LAK on r²SCAN geometries run on a-InGaZnO4 cooled at a rate of 270 × 10¹² K/s, O atom (bonded to 2 In, 1 Ga and 1 Zn; 3.74 Å from the defect) at an O vacancy holding one H (charge -1; as H on metal; the missing O was bonded to 1 In, 1 Ga and 2 Zn; nearest metals Zn at 1.7 Å, Zn at 1.8 Å, Ga at 1.8 Å, In at 2.6 Å and Zn at 3.3 Å) (remark: such values missed their lab check; a learned potential made the glass; it may ionize in a larger cell; metals trap two of the electrons, and in HSE06 such forms are almost never as stable as charge +1) finished: oxygen-17 quadrupolar coupling C_Q = 2.70 MHz